PBE0-D3(BJ) gives gaseous AuMe(PF3) a r(Au-C) between the central atom and the ligand of 2.046 Å, a r(Au-P) between the central atom and the ligand of 2.222 Å, an IAO partial charge of the central Au atom of 0.28 e and a central-atom Au charge from Bader charge analysis of 0.04 e.
PBE0-D3(BJ) gives gaseous AuMe(PMe3) a r(Au-C) between the central atom and the ligand of 2.055 Å, a r(Au-P) between the central atom and the ligand of 2.284 Å, an IAO partial charge of the central Au atom of 0.22 e and a central-atom Au charge from Bader charge analysis of -0.06 e.